Crystal; System; Functional; Remark; Result
gas-phase reaction ZrCl3(Me-amd) → ZrCl2(Me-amd) + Cl; Me-amd: N,N'-dimethylacetamidinato; a collision-limit estimate on CCSD(T)//PBE0-D3(BJ); not checked against measurements; "maximum possible log10 k∞ at 200 °C, k∞ in s⁻¹ -34.1; maximum possible log10 k∞ at 300 °C, k∞ in s⁻¹ -25.3; maximum possible log10 k∞ at 400 °C, k∞ in s⁻¹ -19.1"
gas-phase reaction In(dmamp) → In + dmamp; dmamp: 1-dimethylamino-2-methyl-2-propoxo; a collision-limit estimate on CCSD(T)//PBE0-D3(BJ); "not checked against measurements; spin-orbit coupling is treated only roughly; the program warned about an electronic state"; "maximum possible log10 k∞ at 200 °C, k∞ in s⁻¹ -25.3; maximum possible log10 k∞ at 300 °C, k∞ in s⁻¹ -17.9; maximum possible log10 k∞ at 400 °C, k∞ in s⁻¹ -12.7"
gas-phase reaction Fe(CO)4(PEt3) → Fe(CO)4 + PEt3; -; a collision-limit estimate on ωB97M(2)//PBE0-D3(BJ); "not checked against measurements; far from the other functionals; a ground state's spin is unsure"; "maximum possible log10 k∞ at 200 °C, k∞ in s⁻¹ -15.5; maximum possible log10 k∞ at 300 °C, k∞ in s⁻¹ -9.1; maximum possible log10 k∞ at 400 °C, k∞ in s⁻¹ -4.6"
gas-phase reaction TiCpBr3 → TiCpBr2 + Br; -; a collision-limit estimate on ωB97M-V//PBE0-D3(BJ); "not checked against measurements; unsure, as CCSD(T) disagrees"; "maximum possible log10 k∞ at 200 °C, k∞ in s⁻¹ -11.0; maximum possible log10 k∞ at 300 °C, k∞ in s⁻¹ -6.2; maximum possible log10 k∞ at 400 °C, k∞ in s⁻¹ -2.8"
gas-phase reaction [ZrCl4]2 → 2 ZrCl4; -; a collision-limit estimate on PBE0-D3(BJ); "not checked against measurements; at the collision or kT/h limit"; maximum possible log10 k∞ at 200 °C, k∞ in s⁻¹ 13.0
the gas-phase reaction TiI4 → TiI3 + I; -; a collision-limit estimate on PBE0-D3(BJ); not checked against measurements; "maximum possible log10 k∞ at 200 °C, k∞ in s⁻¹ -7.6; maximum possible log10 k∞ at 300 °C, k∞ in s⁻¹ -3.2; maximum possible log10 k∞ at 400 °C, k∞ in s⁻¹ -0.1"
gas-phase reaction Zn(CH2tBu)Cl → ZnCl + CH2tBu; -; a collision-limit estimate on ωB97M-V//PBE0-D3(BJ); not checked against measurements; "maximum possible log10 k∞ at 200 °C, k∞ in s⁻¹ -14.2; maximum possible log10 k∞ at 300 °C, k∞ in s⁻¹ -8.4; maximum possible log10 k∞ at 400 °C, k∞ in s⁻¹ -4.2"
gas-phase reaction InF3 → InF2 + F; -; a collision-limit estimate on ωB97M(2)//PBE0-D3(BJ); not checked against measurements; "maximum possible log10 k∞ at 200 °C, k∞ in s⁻¹ -29.5; maximum possible log10 k∞ at 300 °C, k∞ in s⁻¹ -21.3; maximum possible log10 k∞ at 400 °C, k∞ in s⁻¹ -15.6"
the gas-phase reaction Rh(allyl)(cod) → Rh(cod) + allyl; cod: 1,5-cyclooctadiene; a collision-limit estimate on ωB97M(2)//PBE0-D3(BJ); "not checked against measurements; far from the other functionals"; "maximum possible log10 k∞ at 200 °C, k∞ in s⁻¹ -18.0; maximum possible log10 k∞ at 300 °C, k∞ in s⁻¹ -11.3; maximum possible log10 k∞ at 400 °C, k∞ in s⁻¹ -6.7"
the gas-phase reaction Al(NEtMe)3 → Al(NEtMe)2 + NEtMe; -; a collision-limit estimate on r²SCAN-D4//PBE0-D3(BJ); not checked against measurements; "maximum possible log10 k∞ at 200 °C, k∞ in s⁻¹ -18.1; maximum possible log10 k∞ at 300 °C, k∞ in s⁻¹ -11.4; maximum possible log10 k∞ at 400 °C, k∞ in s⁻¹ -6.7"
gas-phase reaction InEt3 → InEt2 + Et; -; a collision-limit estimate on ωB97M(2)//PBE0-D3(BJ); not checked against measurements; "maximum possible log10 k∞ at 200 °C, k∞ in s⁻¹ -7.0; maximum possible log10 k∞ at 300 °C, k∞ in s⁻¹ -2.3; maximum possible log10 k∞ at 400 °C, k∞ in s⁻¹ 1.0"
gas-phase reaction AgCl(NCMe) → AgCl + MeCN; NCMe: acetonitrile; a collision-limit estimate on CCSD(T)//PBE0-D3(BJ); not checked against measurements; "maximum possible log10 k∞ at 200 °C, k∞ in s⁻¹ 4.3; maximum possible log10 k∞ at 300 °C, k∞ in s⁻¹ 6.6; maximum possible log10 k∞ at 400 °C, k∞ in s⁻¹ 8.2"
the gas-phase reaction P(CF3)Cl2 → PCl2 + CF3; -; a collision-limit estimate on PBE0-D3(BJ); not checked against measurements; "maximum possible log10 k∞ at 200 °C, k∞ in s⁻¹ -8.0; maximum possible log10 k∞ at 300 °C, k∞ in s⁻¹ -3.3; maximum possible log10 k∞ at 400 °C, k∞ in s⁻¹ 0.0"
gas-phase reaction [GaCl2(SH)]2 → 2 GaCl2(SH); -; a collision-limit estimate on CCSD(T)//PBE0-D3(BJ); not checked against measurements; "maximum possible log10 k∞ at 200 °C, k∞ in s⁻¹ 6.7; maximum possible log10 k∞ at 300 °C, k∞ in s⁻¹ 9.1; maximum possible log10 k∞ at 400 °C, k∞ in s⁻¹ 10.7"
gas-phase reaction Ga(NMe2)3 → Ga(NMe2)2 + NMe2; -; a collision-limit estimate on r²SCAN-D4//PBE0-D3(BJ); not checked against measurements; "maximum possible log10 k∞ at 200 °C, k∞ in s⁻¹ -9.9; maximum possible log10 k∞ at 300 °C, k∞ in s⁻¹ -4.6; maximum possible log10 k∞ at 400 °C, k∞ in s⁻¹ -0.9"
gas-phase reaction Rh(acnac)3 → Rh(acnac)2 + acnac; acnac: 4-methylamino-3-penten-2-onato; a collision-limit estimate on r²SCAN-D4//PBE0-D3(BJ); not checked against measurements; "maximum possible log10 k∞ at 200 °C, k∞ in s⁻¹ -9.4; maximum possible log10 k∞ at 300 °C, k∞ in s⁻¹ -3.9; maximum possible log10 k∞ at 400 °C, k∞ in s⁻¹ -0.1"